Computed values

compound & system & method & remark & result \\
\hline
vacuum-separated Hf$_{0.5}$Zr$_{0.5}$O$_{2}$ (100) slab containing 8 cation planes and constructed from the tetragonal structure (space group P42/nmc) & indexed on a 3.6 × 3.6 × 5.2 Å cell, Hf and Zr in alternate planes, at -1.5% biaxial strain, bare & r2SCAN+rVV10 & not checked against measurements; the film left that phase as it relaxed, and what it became depends on the search & distance between cation planes 1 and 2, counting inward from the surface (average of top and bottom faces) 1.216 Å; distance between cation planes 2 and 3, counting inward from the surface (average of top and bottom faces) 2.462 Å; distance between cation planes 3 and 4, counting inward from the surface (average of top and bottom faces) 1.370 Å; distance between cation planes 4 and 5, counting inward from the surface (average of top and bottom faces) 2.346 Å \\
freestanding (011)-oriented HfO$_{2}$ thin film 8 cation layers thick, cut from the ferroelectric orthorhombic Pca2_1 phase & polar axis c, in-plane lattice relaxed, with areas as cut, with 1 × (OH⁻ added on the positive face and H⁺ added on the negative face) per 37 Å² cell & r2SCAN+rVV10 & not checked against measurements & separation of cation layers 1 and 2 (layer 1 at the face with positive polarization charge) 1.384 Å; separation of cation layers 2 and 3 (layer 1 at the face with positive polarization charge) 1.984 Å; separation of cation layers 3 and 4 (layer 1 at the face with positive polarization charge) 1.741 Å; separation of cation layers 4 and 5 (layer 1 at the face with positive polarization charge) 1.831 Å; separation of cation layers 5 and 6 (layer 1 at the face with positive polarization charge) 1.756 Å; separation of cation layers 6 and 7 (layer 1 at the face with positive polarization charge) 1.871 Å \\